Calculated properties

## gaseous BiCl2(OSiMe3)
PBE0-D3(BJ) results
Bi-Cl distance (centre to ligand): 2.445 Å
Bi-O distance (centre to ligand): 2.010 Å
intrinsic atomic orbital charge on the central Bi: 1.28 e
Bader charge on the central Bi: 1.69 e

## gaseous BiCl2⁻, triplet, anion of: bismuth dichloride
ωB97X-D3(BJ) results
Bi-Cl distance (center to ligand): 2.685 Å
Cl-Bi-Cl angle: 180 degrees